DFT results

chlorinated monoclinic HfO₂(-111) surface at a Cl coverage of 9.2 nm⁻², reaction Hf(dmae)2* + Cl* + Hdmae(g) → Hf(dmae)3* + HCl(g) (dmae = 2-dimethylaminoethoxide) at a top Hf atom (originally bonded to 4 O and 3 Cl), in-plane supercell area: 1.31 nm2
functional: ωB97M-V//r²SCAN+rVV10
remark: not checked against measurements; includes the strain of a crowded layer; may include a rearrangement of the surface
reaction energy of the ligand's uptake: -0.04 eV

adsorbate-free In₂O₃(111) (bixbyite), reaction In* + CH3OH(g) → In(OCH3)* + H* (on O) at a top In atom (originally bonded to 5 O), in-plane supercell area: 1.78 nm2
functional: r²SCAN+rVV10
remark: not checked against measurements; a state may be metastable
reaction energy of the ligand's uptake: -1.60 eV

CuCl(110), reaction Cu* + Cl* + Hdmae(g) → Cu(dmae)* + HCl(g) (dmae = 2-dimethylaminoethoxide) at a top Cu atom (originally bonded to 3 Cl), in-plane supercell area: 1.60 nm2
functional: r²SCAN+rVV10
remark: not checked against measurements; the whole slab distorted, so it may not be the real surface
reaction energy of the ligand's uptake: 0.18 eV

sixfold-coordinated site on GaF₃(01-12), reaction Ga(OCH3)* + F* + CH3OH(g) → Ga(OCH3)2* + HF(g) at a top Ga atom (originally bonded to 6 F), in-plane supercell area: 2.01 nm2
functional: rev-vdW-DF2//r²SCAN+rVV10
remark: not checked against measurements; a state may be metastable
reaction energy of the ligand's uptake: -0.06 eV